{"compound": "a-GaZnO (Ga:Zn = 1:2)", "system": "Zn atom (bonded to 4 O; 3.74 Å from the defect) at an O vacancy with one H 3.9 Å away (charge -1; as H on metal; the missing O was bonded to 1 Ga and 3 Zn; the metals nearest to the vacant site are Zn at 1.5 Å, Zn at 1.6 Å, Zn at 1.8 Å, Zn at 2.0 Å and Zn at 3.3 Å)", "method": "DFT (r2SCAN)", "remark": "not checked against measurements; a learned potential made the glass; metals trap two of the electrons, and in HSE06 such forms are almost never as stable as charge +1; without the cell's charged background, about 0.2 eV higher per unit of positive charge; with the core hole its sign may differ", "initial-state ΔBE(Zn 1s) vs. the Zn mean in the defect-free film [eV]": 0.06, "Zn 1s binding energy shift in the initial-state approximation, relative to the same atom without the defect [eV]": 0.07}